Computed values

At the RPBE on rescaled PBEsol geometries level, decohesion at a (0001) layer of gold atoms substituting for cobalt in hexagonal cobalt in P6₃/mmc, hexagonal (Au coverage 4.78 atoms nm⁻² or 1 per 4 primitive 1×1 cells, no net cell charge, cleavage through a 1.98 Å interlayer gap) (remark: the same calculation in PBEsol missed its lab check) shows an E_seg per Au atom (bulk → relaxed cleavage surface, negative values weaken cohesion) of -1.25 eV and a relative change in relaxed cleavage energy compared with the pristine crystal of -24.1 %.